Computed values

Compound & Space group & Functional & Remark & E$_{mix}$ (ref. Cr$_{4}$Sn and Cr$_{4}$Ga, both I4/m) [meV atom⁻¹] \\
\hline
Cr$_{12}$GaSn$_{2}$ & I4/m & SCAN & doubtful: it includes the strain energy of another functional's geometry & 0.602 \\